DFT results

compound  space group  case  theory  result
Ca2GaSiAs  P6_3/mmc  -  HSE  density ρ 3.41 g/cm^3; decomposition energy (negative if stable) 53 meV per atom
InGaAsTe  R3m  -  r²SCAN  compression modulus 58 GPa
CuGe2  Fm-3m  (211) surface plane  r²SCAN  surface energy per unit area 0.6 J/m2
W3Mo  Fm-3m  -  r²SCAN  compression modulus 309 GPa